First-principles data

Q: What does r2SCAN meta-GGA give for H_i–H_i in zincite (ZnO) (charge 0, C3v symmetry, atom: one of the defect's two H, with 1 H as neighbours)?
A: The highest local vibrational mode (LVM) frequency with only this atom allowed to move is 3052 1/cm, the middle principal Einstein frequency of the atom with the rest of the lattice held fixed is 858 1/cm and the single-atom vibrational frequency in the softest direction with all other atoms frozen is 845 1/cm.